Calculated properties

compound	symmetry	system	theory	remark	core-level Mg 2p binding-energy shift (relative to Mg on Al's site at charge -1) [eV]
α-Al$_2$O$_3$	No. 167	($\mathrm{Mg_{Al}}$ + $\mathrm{Zr_{Al}}$) complex, charge 0, atom: Mg with 6 O at 1.90 to 2.13 Å, part of the defect	PBEsol ΔSCF on r2SCAN geometries	such values missed their lab check, which had only other elements; the frozen core may make Mg's shifts 10 to 20% too large	0.55